Simulation summary

formula & space group & system & theory & remark & result & measured \\
\hline
SrMoW$_{5}$S$_{8}$ (strontium molybdenum tungsten sulfide) & P1 & - & DFT (LDA) & - & density of states within about 0.4 eV of the Fermi level 0.419 states/eV per atom & - \\
Ti-Ta-Nb-Co compound Ti$_{2}$TaNbCo$_{12}$ & P4/mmm & +0.8% uniaxial strain parallel to [100] & DFT-PBEsol & - & density of states within about 0.4 eV of the Fermi level 1.259 states/eV per atom; energy relative to the unstrained cell 0.464 meV/atom; uniaxial stress, positive in tension 1.788 GPa & - \\
Ca-La-Ir-Rh compound CaLaIr$_{3}$Rh & R-3m & same cell size and shape as SrCaIr$_{3}$Rh & DFT-PBEsol & - & density of states within about 0.4 eV of the Fermi level 0.797 states/eV per atom & - \\
Mn-Zn compound MnZn$_{13}$ & C2/m & - & HSEsol & - & density of states within about 0.4 eV of the Fermi level 0.224 states/eV per atom; spin polarisation near the Fermi level -19.41 %; largest spin moment on one atom 3.508 μB & - \\
SrScS$_{2}$ (strontium scandium sulfide) & Imma & P-1 site ordering & MVS & - & density of states within about 0.4 eV of the Fermi level 0.423 states/eV per atom & - \\
LaMn$_{2}$Ge$_{2}$N & Cmmm & - & DFT-r2SCAN & - & density of states within about 0.4 eV of the Fermi level 0.465 states/eV per atom; largest spin moment on one atom 2.925 μB & - \\
Ag$_{2}$AlTe$_{4}$Zn & #42 & - & OFR2 & - & density of states within about 0.4 eV of the Fermi level 0.439 states/eV per atom & - \\
LaY$_{2}$O$_{4}$ (lanthanum yttrium oxide) & Cmcm & biaxially strained by +1.5% in the (001) plane & r²SCAN+SOC & doubtful: the average over energy may be far from the value at the Fermi level itself, and can even change the other way & density of states within about 0.4 eV of the Fermi level 0.248 states/eV per atom & - \\
Zr2CrTi2Mn & Cmcm & - & DFT-r2SCAN & - & density of states within about 0.4 eV of the Fermi level 1.036 states/eV per atom; shear modulus (Hill average) 32.16 GPa; Young's modulus (Hill average) 89.62 GPa; Poisson's ratio (Hill average) 0.393; longitudinal speed of sound in a polycrystal 5.349 km/s; transverse speed of sound in a polycrystal 2.243 km/s & - \\
HfTi$_{3}$Ge$_{2}$ (hafnium titanium germanide) & P-3m1 & - & rev-vdW-DF2 & doubtful: the average over energy may be far from the value at the Fermi level itself, and can even change the other way & density of states within about 0.4 eV of the Fermi level 0.759 states/eV per atom & - \\
Pb$_{3}$Si$_{4}$C$_{5}$ & P3m1 & - & DFT-PBEsol & - & density of states within about 0.4 eV of the Fermi level 0.280 states/eV per atom & - \\
WTiSi$_{2}$C$_{4}$ & P3m1 & P3m1 ordering, 10% unlike pairs & rSCAN & - & density of states within about 0.4 eV of the Fermi level 0.284 states/eV per atom & - \\
Ba-Ca-Rh-Cu compound BaCa$_{3}$Rh$_{6}$Cu$_{2}$ & R3m & -1.2% uniaxial strain parallel to [0001] & DFT-r2SCAN & - & density of states within about 0.4 eV of the Fermi level 0.867 states/eV per atom; energy relative to the unstrained cell 1.003 meV/atom; uniaxial stress, positive in tension -1.577 GPa & - \\
Ta-Co-Rh compound Ta$_{12}$CoRh$_{3}$ & Fm-3 & - & DFT-r2SCAN & - & density of states within about 0.4 eV of the Fermi level 0.626 states/eV per atom & - \\
Cu-Pt-Ni-Al compound Cu$_{2}$PtNiAl$_{4}$ & Imma & - & DFT-r2SCAN & - & density of states within about 0.4 eV of the Fermi level 0.235 states/eV per atom; energy relative to the P4/mmm order -6.445 meV/atom & - \\
Co-Pt compound CoPt$_{3}$ & C2/m & parallel spins & DFT-r2SCAN & - & density of states within about 0.4 eV of the Fermi level 0.924 states/eV per atom; spin polarisation near the Fermi level -31.63 %; largest spin moment on one atom 2.217 μB & CoPt3 (Cu3Au type, Pm-3m): ordered moment = 1.64 μB (for Co, atomically ordered) \\
Cr-Au compound CrAu$_{2}$ & Pnma & under 3 GPa pressure & DFT-r2SCAN & - & density of states within about 0.4 eV of the Fermi level 0.490 states/eV per atom; largest spin moment on one atom 3.769 μB & - \\
La4Ni6Au2SiGe7 & I-42m & +2% biaxial strain in the (001) plane & TM & - & density of states within about 0.4 eV of the Fermi level 0.567 states/eV per atom & - \\
Sr-La-Mg compound SrLa$_{3}$Mg$_{4}$ & P4/mmm & - & v2-sregTM & - & density of states within about 0.4 eV of the Fermi level 1.078 states/eV per atom & - \\
WTiMo2S8 & Imm2 & +1.6% uniaxial strain along [001] & rev-vdW-DF2 & - & density of states within about 0.4 eV of the Fermi level 0.301 states/eV per atom; energy relative to the unstrained cell 2.489 meV/atom; uniaxial stress, positive in tension 2.961 GPa & - \\
In$_{4}$GaAlN$_{3}$As$_{3}$ & Cm & under 10 GPa pressure & DFT-HSE06 & - & density of states within about 0.4 eV of the Fermi level 0.096 states/eV per atom & - \\
Ir2In5 & C2/c & - & DFT-PBEsol & - & density of states within about 0.4 eV of the Fermi level 0.304 states/eV per atom; shear modulus (Hill average) 30.21 GPa; Young's modulus (Hill average) 82.83 GPa; Poisson's ratio (Hill average) 0.371; longitudinal speed of sound in a polycrystal 3.620 km/s; transverse speed of sound in a polycrystal 1.640 km/s & - \\
Sc3Sb2Te & P63/mmc & - & DFT-HSE06 & - & density of states within about 0.4 eV of the Fermi level 0.326 states/eV per atom & - \\
FeCoSi (iron cobalt silicide) & Pnma & - & DFT-r2SCAN & - & density of states within about 0.4 eV of the Fermi level 0.625 states/eV per atom; spin polarisation near the Fermi level -45.02 %; largest spin moment on one atom 2.619 μB & - \\